Al2 N5 Sc3 in R$\bar{3}$m, rhombohedral, +2.4% (0001) biaxial strain
functional: PBE
strain normal to the (0001) plane: -0.871 %

MgCdS2 in R3m, +1% biaxial strain in the (0001) plane
functional: PBEsol
strain normal to the (0001) plane: -0.884 %